First-principles data

Formula & Case & Functional & Remark & Result \\
\hline
amorphous Si₃N₄, surface groups: 4.3 NH₂/nm² + 4.3 NH/nm² & reaction [C6H12BO2]* + Ru(tmm)(CO)3 → [C6H12BO2]Ru(tmm)(CO)2* + CO (Ru(tmm)(CO)3 = tricarbonyl(trimethylenemethane)ruthenium) at a full inhibitor layer of pinacolborane (bound by HBpin + H* → BC6H12O2* + H2; 1.7 per nm²), in-plane cell area 1.16 nm² & optB88-vdW//r2SCAN+rVV10 & not checked against measurements; its edge-sharing tetrahedra may be unusually reactive; one patch of a glass that a learned potential made; the slab has a lower form & ETS − E(separated reactants) 1.28 eV; energy barrier with respect to the adsorbed state 2.04 eV; final-state energy with products adsorbed, relative to reactants at infinite separation 0.99 eV; ΔE, separated reactants → separated products 1.00 eV \\
aminated monoclinic HfO₂(001) surface with 3.8 NH₂ and 3.8 OH groups per nm² (all in bridging sites) & reaction HfCl4 → HfCl3* + Cl*, in-plane cell area 1.06 nm² & rev-vdW-DF2//r2SCAN+rVV10 & not checked against measurements; the slab has a lower form & final-state energy with products adsorbed, relative to reactants at infinite separation -1.34 eV \\
bare Mo(110) & reaction Mo(CO)6 → Mo(CO)5* + CO* at a full inhibitor layer of C6H6 (bound by C6H6 → C6H5* + ½ H2; 2.6 per nm²), 1.54 nm² cell, gas at 10 Pa & transition-state theory on rev-vdW-DF2//r2SCAN+rVV10 & not checked against measurements; from a constrained structure, not a true saddle; the inhibitors move aside, over an unknown barrier; the rate leaves out the wait in a deeper state, so may be far too fast; the top is only an upper limit; the top may be a constrained point on the way into the layer; with estimated vibrations & log10 of the net turnover frequency in s⁻¹ at 150 °C, neglecting competing reactions -7.3; log10 of the net turnover frequency in s⁻¹ at 250 °C, neglecting competing reactions -6.5; log10 of the net turnover frequency in s⁻¹ at 350 °C, neglecting competing reactions -6.0 \\
clean Ru(0001) & bis(ethylcyclopentadienyl)ruthenium adsorbed on a full inhibitor layer of butyl(dimethylamino)dimethylsilane (bound by SiMe2(nBu)(NMe2) → SiC8H20N* + ½ H2; 1.9 per nm²), in-plane cell area 1.57 nm² & transition-state theory on optB88-vdW//r2SCAN+rVV10 & not checked against measurements; with estimated vibrations & Arrhenius activation energy Ea,des for desorption of the intact molecule, T = 250 °C 0.99 eV; log10(k_des/s⁻¹) for molecular desorption at 150 °C 6.4; log10(k_des/s⁻¹) for molecular desorption at 250 °C 8.7; log10(k_des/s⁻¹) for molecular desorption at 350 °C 10.2 \\
amorphous SiO₂ surface with an OH density of 4.1 nm⁻² & reaction O-H* + AlHMe2 → O-AlHMe* + CH4 (AlHMe2 = hydridodimethylaluminium) at a full inhibitor layer of (dimethylamino)trimethylsilane (bound by SiMe3(NMe2) + H* → SiC3H9* + C2H7N; 2.8 per nm²), less one molecule per cell,, 10 Pa gas pressure, 1.45 nm² cell & transition-state theory on r2SCAN+rVV10 & not checked against measurements; one patch of a glass that a learned potential made; the slab has a lower form; with estimated vibrations & Arrhenius activation energy for reaction from the adsorbed state (250 °C) 0.63 eV; log10 of the prefactor of the reaction from the adsorbed state in s⁻¹ at 250 °C 13.2; decadic logarithm of the rate coefficient in s⁻¹ for reaction out of the adsorbed state at 250 °C 7.2; common logarithm of the rate coefficient for the reverse process (per second) at 250 °C -10.8; Arrhenius activation energy for desorption of the gaseous product at 250 °C 0.09 eV; log10 of the product desorption prefactor in s⁻¹ (250 °C) 12.9 \\
bare W(110) & reaction [C4H9S]* + HfI4 → I* + [C4H9S]HfI3 at a full inhibitor layer of butanethiol (bound by BuSH → C4H9S* + ½ H2; 6.1 per nm²), less one molecule per cell,, 1.48 nm² cell & rev-vdW-DF2//r2SCAN+rVV10 & not checked against measurements; the reference layer relaxed to a lower form; the top may be a constrained point on the way into the layer & ETS − E(separated reactants) 2.04 eV \\
bare NiAl(110) slab & reaction Ru(tmm)(CO)3 → C7H5O3Ru* + H* (by C-H scission; Ru(tmm)(CO)3 = tricarbonyl(trimethylenemethane)ruthenium), in-plane cell area 0.92 nm² & r2SCAN+rVV10 & this method missed its lab check on barriers; a higher saddle may lie on the way; the adsorbed molecule has a nearly broken bond & energy barrier with respect to the adsorbed state 0.83 eV \\
clean Cu(111) & reaction Ru(C6H6)(chd) → C12H13Ru* + H* (by C-H scission; Ru(C6H6)(chd) = (benzene)(1,3-cyclohexadiene)ruthenium) at a full inhibitor layer of butanethiol (bound by BuSH → C4H9S* + ½ H2; 6.1 per nm²), 10 Pa gas pressure, 1.48 nm² cell & transition-state theory on optB88-vdW//r2SCAN+rVV10 & not checked against measurements; a surface atom is drawn up, over an unknown barrier; from a constrained structure, not a true saddle; with estimated vibrations & Arrhenius activation energy for reaction from the adsorbed state (250 °C) 4.21 eV; decadic logarithm of the rate coefficient in s⁻¹ for reaction out of the adsorbed state at 250 °C -27.1; lg of the reactive collision probability at the surface at 250 °C -40.9 \\
bare TiN(100) slab & reaction [C6H5N]H* + Ru(EtCp)(NC4H4) → [C6H5N]Ru(NC4H4)* + EtCpH (Ru(EtCp)(NC4H4) = (ethylcyclopentadienyl)(pyrrolyl)ruthenium) at a full inhibitor layer of aniline (bound by aniline → C6H6N* + ½ H2; 4.5 per nm²), less one molecule per cell,, 10 Pa gas pressure, 1.78 nm² cell & transition-state theory on r2SCAN+rVV10 & not checked against measurements; from a constrained structure, not a true saddle; the final products' energy is unknown; with estimated vibrations & log10 of the net turnover frequency in s⁻¹ at 150 °C, neglecting competing reactions -31.4; log10 of the net turnover frequency in s⁻¹ at 250 °C, neglecting competing reactions -25.6; log10 of the net turnover frequency in s⁻¹ at 350 °C, neglecting competing reactions -21.6 \\
amorphous Ta2O5 with 4.7 OH per nm² & reaction O-H* + Ru(cymene)(chd) → O-Ru(cymene)(chd·H)* (Ru(cymene)(chd) = (1,3-cyclohexadiene)(p-cymene)ruthenium), 1.27 nm² cell, gas at 10 Pa & transition-state theory on optB88-vdW//r2SCAN+rVV10 & r2SCAN+rVV10 missed its lab check on sticking probabilities; a lower path may exist; one patch of a glass that a learned potential made; the slab has a lower form & Arrhenius activation energy for reaction from the adsorbed state (250 °C) 0.82 eV; decadic logarithm of the rate coefficient in s⁻¹ for reaction out of the adsorbed state at 250 °C 4.1; log10 of the site-normalized forward reaction rate in s⁻¹ at 250 °C, treating the reaction as irreversible 3.4 \\
Si(100)-(2×1):OH,H (one pair per dimer, OH confined to one side of the dimer row) & tricarbonyl(trimethylenemethane)ruthenium adsorbed on a full inhibitor layer of (dimethylamino)trimethylsilane (bound by SiMe3(NMe2) + H* → SiC3H9* + C2H7N; 3.4 per nm²), less one molecule per cell,, in-plane cell area 1.18 nm² & HSE06-D3(BJ)//r2SCAN+rVV10 & not checked against measurements & molecular adsorption energy (negative if bound) -0.79 eV \\
amorphous MoO3 with 4.1 OH per nm² (a model of molybdenum's native oxide) & reaction O-H* + HfCl4 → O-HfCl3* + HCl at a full inhibitor layer of bis(dimethylamino)dimethylsilane (bound by SiMe2(NMe2)2 + H* → SiC4H12N* + C2H7N; 2.0 per nm²), less one molecule per cell,, 1.46 nm² cell, gas at 10 Pa & transition-state theory on optB88-vdW//r2SCAN+rVV10 & not checked against measurements; an unconfirmed saddle; one patch of a glass that a learned potential made; with estimated vibrations & Arrhenius activation energy for reaction from the adsorbed state (250 °C) 0.52 eV; decadic logarithm of the rate coefficient in s⁻¹ for reaction out of the adsorbed state at 250 °C 8.1; common logarithm of the rate coefficient for the reverse process (per second) at 250 °C 12.0; lg of the reactive collision probability at the surface at 250 °C 0.0 \\
hydroxylated hexagonal La2O3(0001), with 10.0 OH per nm² & reaction O-H* + HfCl4 → O-HfCl3* + HCl at a full inhibitor layer of aniline (bound by aniline + OH* → C6H6N* + H2O; 3.3 per nm²), 1.20 nm² cell, gas at 10 Pa & transition-state theory on optB88-vdW//r2SCAN+rVV10 & not checked against measurements; from a constrained structure, not a true saddle; the slab has a lower form; the surface has many forms, and lower ones may exist; with estimated vibrations & log10 of the net turnover frequency in s⁻¹ at 150 °C, neglecting competing reactions -6.9; log10 of the net turnover frequency in s⁻¹ at 250 °C, neglecting competing reactions -5.5; log10 of the net turnover frequency in s⁻¹ at 350 °C, neglecting competing reactions -4.6 \\
clean Co(0001) & reaction MoCl5 → MoCl5* (between the inhibitors) at a full inhibitor layer of butylphosphonic acid (bound by BuPO3H2 → PC4H10O3* + ½ H2; 5.4 per nm²), less one molecule per cell,, in-plane cell area 1.47 nm² & r2SCAN+rVV10 & not checked against measurements; the adsorbed precursor is ionized, so this holds only at about one per cell; the inhibitors move aside, over an unknown barrier; the top may be a constrained point on the way into the layer & energy barrier with respect to the adsorbed state 1.04 eV \\
clean Ir(111) & HfCl4 adsorbed on a full inhibitor layer of (dimethylamino)trimethylsilane (bound by SiMe3(NMe2) → SiC5H14N* + ½ H2; 1.9 per nm²), less one molecule per cell,, in-plane cell area 1.59 nm² & optB88-vdW//r2SCAN+rVV10 & not checked against measurements & molecular adsorption energy (negative if bound) -2.20 eV \\
(0001) facet of wurtzite-type ZnO bearing 5.6 bridging hydroxyl (OH) groups per square nanometer & reaction O-H* + HfCl4 → O-HfCl3* + HCl at a full inhibitor layer of aniline (bound by aniline + OH* → C6H6N* + H2O; 4.9 per nm²), less one molecule per cell,, 10 Pa gas pressure, 1.44 nm² cell & transition-state theory on optB88-vdW//r2SCAN+rVV10 & not checked against measurements; from a constrained structure, not a true saddle; the polar slab has an unscreened field; the reference layer relaxed to a lower form; the true top may be higher; with estimated vibrations & decadic logarithm of the rate coefficient in s⁻¹ for reaction out of the adsorbed state at 250 °C -2.1 \\